Calculated properties

Co₂NiAl₅ in R3̄m
functional: MACE-MPA-0 (machine-learned potential)
shear modulus (Hill average): 47.61 GPa
Young's modulus (Hill average): 126.7 GPa
elastic constant C11: 207.0 GPa
elastic constant C12: 111.2 GPa
elastic constant C13: 74.99 GPa
elastic constant C33: 194.4 GPa

NaGaSe₂ in Ibam, in the AgGaSe₂ lattice
functional: mTASK
remark: doubtful
hole mass (harmonic mean over directions): 0.806 m_e

Ni₃CoInBi in P6̄m2
functional: DFT-HSE06
volume: 14 Å³/atom

Al3B3Sb4As2 in P3m1
functional: DFT-r2SCAN
lattice constant a: 3.923 Å
lattice constant c: 19.66 Å
density: 4.755 g/cm³
mean distance to the nearest neighbour: 2.341 Å
shortest distance from Al to its first shell of neighbours: 2.429 Å
longest distance from Al to its first shell of neighbours: 2.670 Å